Calculated properties

Q: What does RPBE//rev-vdW-DF2 give for CH3CH2CHC(ads) → CH3CHCHC(ads) + H(ads) on Al/Cu-terminated θ-CuAl2(101) (remark: not checked against measurements)?
A: The reaction energy (each species adsorbed separately) is 0.46 eV.

Task: estimate the HSE06-D3(BJ)//r2SCAN+rVV10 result for the etch step H(g) → H (on the site's own Ge), with the surface's Ge-Ge parted (the first reaction of H• near the Ge-Ge chain bond of (*Ge)(*GeH)2GeH) on H-terminated Ge(110) (one H per surface Ge atom) (in-plane cell area of 1.36 nm²) (remark: not checked against measurements).
Answer: reaction energy (from the separated reactants to the product) -0.91 eV

Task: estimate the r2SCAN+rVV10//rev-vdW-DF2 result for the splitting of surface-bound Al(N(CH3)3) into Al and N(CH3)3 adsorbates on a NiAl(100) slab terminated by a layer of aluminum (remark: this method puts whole depositions too far uphill).
Answer: reaction energy (each species adsorbed separately) 0.06 eV

Task: estimate the rev-vdW-DF2 result for the reaction CoH(PF3)2* → Co(PF3)2* + H* on Co/Si-terminated CoSi2(110) (remark: this method puts whole depositions too far uphill).
Answer: reaction energy (each species adsorbed separately) 0.08 eV

Task: estimate the rev-vdW-DF2 on r2SCAN+rVV10 geometries result for the reaction Si-O + HF → Si-F + H-O of one molecule with one Si-O bond in Na2Si2O5 in the amorphous state (representative scissile bond of 1.67 Å, attacked Si center 4-fold coordinated by O, departing O 2-fold by Si with a bond angle of 128°) (remark: the same calculation in r2SCAN+rVV10 missed its lab check on reaction energies; a learned potential made the glass; other bonds change too; the search is unsure in glasses with a metal).
Answer: reaction energy (from the free gas and the empty glass, negative if favourable) -0.29 eV

Task: estimate the r2SCAN+rVV10 result for the reaction Si-O + CH3OH → Si-OCH3 + H-O of one molecule with one Si-O bond in porous organosilicate glass (SiCOH) with two methyl groups to three Si (modelled as Si27C18O45H54) (at one 1.61 Å bond picked for a low transition state, with the attacked Si bonded to 4 O, and the leaving O to 2 Si at an angle of 148° to the bond) (remark: this method missed its lab check on reaction energies; the glass is a bond-switching model).
Answer: reaction energy (from the free gas and the empty glass, negative if favourable) -0.27 eV

Q: What does r2SCAN+rVV10//rev-vdW-DF2 give for HI(ads) → H(ads) + I(ads) over Ir(111) at 7.8 nm⁻² CO precoverage (A = 1.03 nm²) (remark: not checked against measurements; the layer rearranges into a higher form than its reference, and a lower one may exist; an adsorbed state may be short-lived)?
A: The reaction energy (each species adsorbed separately) is -1.85 eV.

Task: estimate the rev-vdW-DF2 result for the cleavage of CH3C(CH)NC(CH2)NC(CH2)CH2* into CH3C(C)NC(CH2)NC(CH2)CH2* and H* on Al/Cu-terminated η2-CuAl(001) (setting with b shortest and a longest) (remark: not checked against measurements).
Answer: reaction energy (each species adsorbed separately) 0.56 eV

Task: estimate the r2SCAN+rVV10//rev-vdW-DF2 result for the reaction CH* → C* + H* on Si-terminated tetragonal WSi2(112) precovered with 4.8 F per nm² (A = 1.24 nm²) (remark: not checked against measurements; the surface itself rearranges).
Answer: reaction energy (each species adsorbed separately) 1.18 eV

Task: estimate the RPBE//rev-vdW-DF2 result for *N2H4 → *NH2NH + *H on C2H5*-precovered Ru(0001), 5.9 C2H5* nm⁻² (A = 1.02 nm²) (remark: not checked against measurements).
Answer: reaction energy (each species adsorbed separately) -0.81 eV

Task: estimate the r2SCAN+rVV10//rev-vdW-DF2 result for SiH2I2* ⟶ SiH2I* + I* on a 5.9 nm⁻² I-precovered, Si-terminated Mo3Si(110) surface (A = 1.35 nm²) (remark: not checked against measurements).
Answer: reaction energy (each species adsorbed separately) 1.37 eV

Q: What does rev-vdW-DF2 give for the reaction Ti(CH3CH(CH3)O)4* + H* → Ti(CH3CH(CH3)O)3* + CH3CH(CH3)OH* on Si/Ti-terminated C54-TiSi2(131) (axes a < b < c) (remark: this method puts whole depositions too far uphill)?
A: The reaction energy (each species adsorbed separately) is -0.69 eV.

Q: What does r2SCAN+rVV10//rev-vdW-DF2 give for the reaction SiHN(C(CH3)(NCH(CH3)2))(CH(CH3)2)* → SiN(C(CH3)(NCH(CH3)2))(CH(CH3)2)* + H* on Ni/Si-terminated NiSi(010) (axes b < a < c) (remark: not checked against measurements; the surface itself rearranges)?
A: The reaction energy (each species adsorbed separately) is -0.66 eV.

Task: estimate the rev-vdW-DF2//r2SCAN+rVV10 result for the etch step (*N)SiF3 + HF(g) + HF(g) → *NH + HF(g) + SiF4(g) (HF breaking the last Si-N back bond, with a second HF as the proton's relay; once the site has reacted with 2 HF) on amorphous Si3N4 with 4.3 NH2 and 4.3 NH per nm² (at the Si that starts bonded to F at 1.57, F at 1.58, F at 1.59 and N at 1.68 Å, whose 1.68 Å bond breaks, 1.16 nm² cell) (remark: not checked against measurements; one patch of a glass that a learned potential made; one site of one small amorphous model; the reference surface relaxed to a lower form; the surface is metastable, as it has a lower form).
Answer: reaction energy (from the separated reactants to the separated products, at the best site found) -0.80 eV

Q: What does rev-vdW-DF2//r2SCAN+rVV10 give for the etch step PF3(g) → F (on 2 Ga) + PF2 (on 1 Ga and 1 O), with the surface's Ga-O parted (PF3 breaking its P-F bond) on bare β-Ga2O3(010) (1.37 nm² cell) (remark: not checked against measurements; the surface is metastable, as it has a lower form)?
A: The reaction energy (from the separated reactants to the product) is -2.55 eV.

Task: estimate the rev-vdW-DF2 result for the reaction AlH(N(CH3)3)* → Al(N(CH3)3)* + H* on Al-terminated D023-ZrAl3(110) (remark: this method puts whole depositions too far uphill).
Answer: reaction energy (each species adsorbed separately) 0.05 eV

Q: What does rev-vdW-DF2 give for the reaction Si2H6* → SiH3SiH2* + H* on Si-terminated IrSi(011) (axes b < a < c) precovered with 8.9 Cl per nm² (1.57 nm² cell) (remark: not checked against measurements)?
A: The reaction energy (each species adsorbed separately) is -1.59 eV.

Q: What does optB88-vdW//rev-vdW-DF2 give for the Si2H6* + I* → SiH3SiH2* + HI* step on the (0001) surface of Ti5Si3 with mixed Si/Ti termination (remark: not checked against measurements; the program warned about an electronic state)?
A: The reaction energy (each species adsorbed separately) is 2.07 eV.

Q: What does RPBE//rev-vdW-DF2 give for the reaction of 1,3-cyclohexadiene (chd*) to cyclo[CH2CHCHCHCHCH]* + H* on CO-covered Rh(111) with 7.9 CO per nm² (1.01 nm² cell, chd: 1,3-cyclohexadiene) (remark: not checked against measurements)?
A: The reaction energy (each species adsorbed separately) is -0.09 eV.

Task: estimate the HSE06-D3(BJ)//r2SCAN+rVV10 result for the reaction SiH3* → SiH2* + H* (decomposition of an adsorbed fragment; the group's H moves to a surface Ga atom that is two bonds from its site, and its Si atom bonds to a surface As atom that is three or more bonds from its site) at two bonded surface atoms (Ga-SiH3 and As-H) on GaAs (110) surface, otherwise clean (surface supercell of 1.35 nm²) (remark: not checked against measurements).
Answer: reaction energy 0.17 eV and reaction energy (to the product, at the best site found) 0.04 eV

Task: estimate the r2SCAN+rVV10 result for the reaction BH2* → BH* + H* (decomposition of an adsorbed fragment; the group's H moves to a surface Si atom that is bonded to its site) at the two atoms of one dimer (Si-BH2 and bare Si) on otherwise H-covered cubic SiC(001)-2×1 (3C polytype) (surface supercell of 1.52 nm²) (remark: not checked against measurements; other bonds change too; the surface rearranged as it relaxed).
Answer: reaction energy -0.15 eV

Task: estimate the HSE06-D3(BJ)//r2SCAN+rVV10 result for the reaction H* + H* → H2(g) (recombinative desorption) at two top atoms that face each other across a trough (In-H and P-H) on InP (110) surface, otherwise clean (surface supercell of 1.47 nm²) (remark: not checked against measurements).
Answer: reaction energy (to the separated products) -0.02 eV, reaction energy (to the adsorbed products, before desorption) -0.14 eV and desorption energy of the gaseous product 0.12 eV

Task: estimate the optB88-vdW//rev-vdW-DF2 result for SiH2(CH3)2* dissociation to SiH(CH3)2* + H* at the (111) surface of nickel (remark: not checked against measurements).
Answer: reaction energy (each species adsorbed separately) -1.56 eV

Task: estimate the r2SCAN+rVV10//rev-vdW-DF2 result for the decomposition of SiH3Cl* to SiH3* + Cl* over Co/Si-terminated CoSi(100) in the presence of coadsorbed PF3 (4.3 nm⁻²) (A = 1.17 nm²) (remark: not checked against measurements; it may split as it lands; the slab's lower magnetic state isn't used).
Answer: reaction energy (each species adsorbed separately) -0.35 eV

Task: estimate the optB88-vdW//rev-vdW-DF2 result for H stripping from SiHOC(CH3)(CHC(CH3)(O))* to SiOC(CH3)(CHC(CH3)(O))* + H* on ScSi(010) with Sc/Si termination (axes c < a < b) (remark: not checked against measurements).
Answer: reaction energy (each species adsorbed separately) 0.03 eV

Q: What does optB88-vdW//rev-vdW-DF2 give for CNH2(ads) → CNH(ads) + H(ads) on Si-terminated Mo5Si3(110) (remark: not checked against measurements)?
A: The reaction energy (each species adsorbed separately) is 0.38 eV.

Q: What does RPBE//rev-vdW-DF2 give for the reaction Hf(N(CH3)2)3(NH)* + H* → Hf(N(CH3)2)2(NH)* + HN(CH3)2* on Hf/N-terminated HfN(100) (remark: this method puts whole depositions too far uphill)?
A: The reaction energy (each species adsorbed separately) is 1.23 eV.

Task: estimate the RPBE//rev-vdW-DF2 result for the reaction MoO2Br2* → MoO2Br* + Br* on Mo/Si-terminated tetragonal MoSi2(110) (remark: this method puts whole depositions too far uphill).
Answer: reaction energy (each species adsorbed separately) -0.06 eV

Q: What does rev-vdW-DF2//r2SCAN+rVV10 give for the etch step (*Si)GeF3 + HF(g) → *SiH + GeF4(g) (HF breaking the last Ge-Si back bond; once the site has reacted with 2 HF) on (2×1) Si0.5Ge0.5(100) with one hydrogen atom chemisorbed on each atom of the surface dimers (initial coordination shell of the reacting Ge: 3 F at 1.73, 1.75 and 1.75 Å plus 1 Si at 2.39 Å, scissile bond 2.39 Å, supercell area 1.22 nm²) (remark: not checked against measurements; may include the relief of strain in an etched pit; one random arrangement of the alloy)?
A: The reaction energy (from the separated reactants to the separated products) is 0.33 eV, the reaction energy (from the separated reactants to the adsorbed products, before desorption) is 0.02 eV and the desorption energy of the gaseous product is 0.31 eV.

Q: What does r2SCAN+rVV10 give for the reaction O-H* + WF6 → O-WF5* + HF (first ligand exchange) on amorphous Al2O3 surface with an OH density of 7.2 nm⁻² (surface supercell of 1.11 nm²) (remark: not checked against measurements; one patch of a glass that a learned potential made)?
A: The reaction energy (from the separated reactants to the separated products, at the best site found) is -0.97 eV.

Task: estimate the r2SCAN+rVV10 result for the etch step *La + *OH + HF(g) → *La-F + H2O(g) (HF turning OH into H2O; once the site has reacted with 1 HF) on bare (0001) face of hexagonal-phase La2O3 (in-plane cell area of 1.20 nm²) (remark: not checked against measurements; other bonds change too).
Answer: reaction energy (from the separated reactants to the separated products, at the best site found) -0.81 eV

Task: estimate the HSE06-D3(BJ)//r2SCAN+rVV10 result for the reaction Ga (adatom) + Si (top layer) → Ga (top layer) + Si (adatom) (an adatom's exchange into the top layer) on clean Si0.75Ge0.25(001)-(2×1) with ain-plane = a_Si (ε = −1.0%) (surface supercell of 2.36 nm²) (remark: not checked against measurements; a bare dimer is flat rather than buckled in some state; one random arrangement of the alloy).
Answer: reaction energy 0.59 eV